First-principles data

Formula	System	Functional	Remark	Result
amorphous SiO2 surface bearing 4.1 OH groups per nm²	reaction O-[C4H12NSi]* + Ru(dmpd)2 → O-Ru(dmpd)* + [C4H12NSi]dmpd (Ru(dmpd)2 = bis(2,4-dimethylpentadienyl)ruthenium) at a full inhibitor layer of bis(dimethylamino)dimethylsilane (bound by SiMe2(NMe2)2 + H* → SiC4H12N* + C2H7N; 2.1 per nm²), less one molecule per cell,, 1.45 nm² cell, gas at 10 Pa	transition-state theory on r2SCAN+rVV10	not checked against measurements; from a constrained structure, not a true saddle; one patch of a glass that a learned potential made; the final products' energy is unknown; the reference layer relaxed to a lower form; the slab has a lower form; with estimated vibrations	log₁₀ of the net reaction rate per surface site (s⁻¹) at 150 °C, side reactions ignored -48.3; log₁₀ of the net reaction rate per surface site (s⁻¹) at 250 °C, side reactions ignored -39.3; log₁₀ of the net reaction rate per surface site (s⁻¹) at 350 °C, side reactions ignored -33.2
amorphous Al2O3 with 7.2 OH per nm²	reaction O-H* + Hf(MeCp)2Me2 → O-Hf(MeCp)Me2* + MeCpH (Hf(MeCp)2Me2 = dimethylbis(methylcyclopentadienyl)hafnium), 2.22 nm² cell, gas at 10 Pa	transition-state theory on r2SCAN+rVV10	this method missed its lab check on sticking probabilities; includes a surface proton's move; one patch of a glass that a learned potential made; the slab has a lower form; with estimated vibrations	log₁₀ of the net reaction rate per surface site (s⁻¹) at 150 °C, side reactions ignored -0.9; log₁₀ of the net reaction rate per surface site (s⁻¹) at 250 °C, side reactions ignored -1.3; log₁₀ of the net reaction rate per surface site (s⁻¹) at 350 °C, side reactions ignored -1.6; log₁₀ of the net reaction rate per surface site (s⁻¹) at 450 °C, side reactions ignored -1.8